Computed values

Ti₃B₄ (space group Immm)
functional: DFT-r2SCAN
total magnetic moment per atom: 0.00 μB per atom

NbTcSb (space group F-43m)
functional: DFT-r2SCAN
total magnetic moment per atom: 0.00 μB per atom

LaOsH₈ (space group I-4m2)
functional: DFT-PBEsol
total magnetic moment per atom: 0.00 μB per atom

Mo₂N (space group P6₃/mmc)
functional: DFT-PBEsol
total magnetic moment per atom: 0.00 μB per atom

WS₂ (space group P-6m2)
functional: r2SCAN+D4
total magnetic moment per atom: 0.00 μB per atom

YCuAsI (space group P-3m1)
functional: DFT-r2SCAN
total magnetic moment per atom: 0.00 μB per atom

Ca₃In₁₀Sb₂Te (space group P4/mmm)
functional: DFT-r2SCAN
total magnetic moment per atom: 0.00 μB per atom

K2BeTe2 (space group Ibam)
functional: r2SCAN+rVV10
total magnetic moment per atom: 0.00 μB per atom

CaTiO₃ (space group R3c)
functional: DFT-PBEsol
total magnetic moment per atom: 0.00 μB per atom

ZrMoGa (space group I4/mmm)
functional: DFT-r2SCAN
total magnetic moment per atom: 0.00 μB per atom

CdTi(BO3)2 (space group P-31c)
functional: r2SCAN+rVV10
total magnetic moment per atom: 0.00 μB per atom

ZnAu₂SiO₄ (space group P4₂/nnm)
functional: DFT-r2SCAN
total magnetic moment per atom: 0.00 μB per atom

K₂NaBP₂ (space group R-3m)
functional: r2SCAN+rVV10
total magnetic moment per atom: 0.00 μB per atom

IrOBr₂ (space group Immm)
functional: vdW-DF3-opt2
total magnetic moment per atom: 0.00 μB per atom

rhombohedral FeF₃
functional: r2SCAN+U
total magnetic moment per atom: 0.00 μB per atom

BaPtSb₂ (space group Cmcm)
functional: r2SCAN+rVV10
total magnetic moment per atom: 0.00 μB per atom